## Y3Ru2Ni in P4/mmm, neutral Ru-on-Y antisite (8-fold site), 24-atom cell, from the pure elements
r2SCAN+rVV10 results
remark: doubtful: a label or description may not fit the structure that was computed
defect formation energy: 2.2 eV

## CsRb2BiF6 in R3, #146, neutral H in an interstitial position, 40 atoms per supercell
DFT-LDA results
remark: doubtful
total magnetic moment per cell: 0.000 Bohr magnetons
maximum local spin moment: 0.000 Bohr magnetons

## In2GaAl3As6 in P31m, #157, neutral Al antisite on the As site (next to 1 Al, 1 Ga and 2 In), 36 atoms per supercell
DFT (r2SCAN) results
average nearest-neighbor outward relaxation at the defect site: 0.034 angstrom
largest displacement of a host atom: 0.173 angstrom

## MnTeMoO6 in P21212, #18, 2D sheet, thickness of 2 layers
HSE03 results
remark: not the ground state
valence band maximum below the vacuum level: 7.3 eV

## BaLa3 in P4/mmm, (110) surface, 7.9 Å film
vdW-DF-cx results
remark: doubtful: it includes the strain energy of another functional's geometry
γ_surf: 0.9 J/m^2

## WAlO4 in C2/m, (110) surface, 4.8 Å film
hybrid DFT (HSE06) results
valence band maximum below the vacuum level: 5.7 eV

## Fr2Se, (110) film, about 15 Å thick
DFT (PBEsol) results
valence band maximum below the vacuum level: 3.1 eV

## Zr5Te4 in I4/m, #87, Mn at the Zr position (12-fold site), 1 out of 15
DFT (r2SCAN) results
lattice constant a: 10.82 angstrom
c-axis lattice parameter: 3.874 angstrom
mean dopant–neighbour distance over the 12 closest atoms: 3.121 angstrom
change in average atomic volume: -0.981 %